With hybrid DFT (HSE06), we obtain for Al on Mg's site in Mg3Nb2O8 (space group Cmce) (site 8e at 0.25 0.13 0.25) an ε(0/+) − Ev of 5.06 eV, a donor ionization energy (0/+) of 1.05 eV, an acceptor ionization energy (−/0) of 5.57 eV and an Ec − ε(−/0) of 0.54 eV. With DFT (r2SCAN), we obtain for the (O_i–Ge_Si) defect complex in 4H-SiC (remark: at or just beyond a band edge in HSE06) an ε(+/2+) − Ev of -0.43 eV. Calculations on a Si_Al center in InAlAs2 (indium aluminum arsenide) (space group R3m) with hybrid DFT (HSE06) yield an ε(0/+) − Ev of 1.38 eV and a donor ionization energy (0/+) of 0.00 eV. Calculations on a F_S center in Ge4SeS3 (space group P-1) (Wyckoff position 2i (0.3, 0.81, 0.85)) with hybrid DFT (HSE06) yield an ε(−/+) − Ev of 1.01 eV and an Ec − ε(−/+) of 0.63 eV.